Computed values

With HSE06+D3(BJ), we obtain for BF4H3O in P-1, no. 2 (at 1.5 GPa) a calculated min. direct gap of 10.48 eV.
Calculations on Cs3RbLi2P2 in Pm (-1.5% uniaxial strain along [100]) with HSE yield a calculated min. direct gap of 1.612 eV.
Calculations on Ta3VGa4 in Cm with r²SCAN yield an average distance from Ta to its 11 nearest neighbors of 2.877 angstrom and an average distance from V to its 11 nearest neighbors of 2.817 angstrom.
Calculations on P2Rb2Si in Ibam, no. 72 with vdW-DF-C09 yield a hole effective mass (harmonic mean over directions) of 0.829 m_e.
With SevenNet-0 (machine-learned potential), we obtain for indium orthophosphate in F-43m, no. 216 (remark: without LO-TO splitting) an ω_max(Γ) of 1076 cm^-1.
Calculations on AsBi4Ga3In2 in Imm2, no. 44 (on the lattice of In2Ga3AsSb4) with GGA-PBEsol yield an average DOS within approximately ±0.2 eV of the Fermi level of 0.096 states/eV per atom.
Calculations on InGa2N2As in P3m1 (at 5 GPa) with PET-OMat-S (machine-learned potential) (remark: without LO-TO splitting) yield an ω_max(Γ) of 630 cm^-1.
Calculations on thortveitite (scandium pyrosilicate) with DD-r2SCANH yield a calculated min. direct gap of 8.279 eV.